Simulation summary

compound & case & theory & remark & result \\
\hline
Ge dangling bond (backed by two Si and one Ge) with added OH near the interface of SiO2 on relaxed Si0.5Ge0.5(001) & 1.4 Å into the Si0.5Ge0.5 from interface 1 & r2SCAN & one site in one model; the site was built around H, so may be tight; a lower structure may be missing; its depth differs with its charge; not checked against measurements & binding energy with respect to a gas-phase OH radical, positive when bound, with charge q = 0 before and after 3.54 eV; E$_b$ (positive = bound) vs. free OH radical, E$_F$ = E$_{VBM}$ of Si$_{0.5}$Ge$_{0.5}$ 3.54 eV; E$_b$ relative to an isolated OH radical (positive if bound), E$_F$ at midgap of Si$_{0.5}$Ge$_{0.5}$ 3.54 eV; binding energy (positive if bound) relative to a free OH radical, Fermi level at the CBM of Si$_{0.5}$Ge$_{0.5}$ 3.31 eV \\
In dangling bond (backed by two P and one O) with added OH near the interface of Al2O3 on In-terminated InP(001) & 0.3 Å into the InP from interface 2, the lower cation-terminated (001) face of InP against Al2O3 & HISS & one site in one model; the defect moves or rebonds away from this site; the site was built around H, so may be tight; a lower structure may be missing; the passivant also bonds to other atoms; not checked against measurements & E$_b$ (positive = bound) vs. free OH radical, E$_F$ = E$_{VBM}$ of InP 2.38 eV; E$_b$ relative to an isolated OH radical (positive if bound), E$_F$ at midgap of InP 3.23 eV; binding energy (positive if bound) relative to a free OH radical, Fermi level at the CBM of InP 4.08 eV \\